DFT results

Within DFT-HSE06, CuGa2AsS2 [I-4m2] is found to have a calculated min. direct gap of 1.14 eV, a ρ_calc of 4.67 g/cm³ and a formation energy with respect to competing phases of 40 meV per atom.
Within DFT-r2SCAN, AlZr6Te2 [P-62m, No. 189] is found to have a B_0 of 113 GPa.
Within DFT (LDA), PtMgSi [Pnma, No. 62] (compare: mixture) is found to have a V_LDA of 15.52 Å³ per atom and a LDA formation energy of -0.773 eV atom⁻¹.
Within RPBE, Nb2TaB4 [Immm, No. 71] (remark: +0.45 eV on another face) is found to have a RPBE-calculated ΔE_ads(H) − ΔE_ads(OH) of 0.75 eV.
Within DFT-r2SCAN, Mg2Cs3F7 [I4/mmm, No. 139] is found to have a total magnetic moment per atom of 0.00 μB/atom.
Hg2TeCl3 [P21/c, No. 14] was studied in DFT-HSE06, where its calculated min. direct gap equals 3.15 eV.
Pd24Co7Sr [Pm-3m, No. 221] was studied in DFT-r2SCAN (remark: the magnetic order is undecided), where its largest atom-resolved magnetic moment equals 2.36 Bohr magnetons, its spontaneous magnetization equals 0.41 T, its magnitude of the spin polarization at the Fermi level equals 48 % and its energy of the lowest non-ferromagnetic order relative to the ferromagnetic state equals -4 meV per magnetic atom.
the Mg2AlO5B (010) surface [Pbam, No. 55] was studied in DFT-r2SCAN, where its valence band maximum below the vacuum level equals 4.52 eV.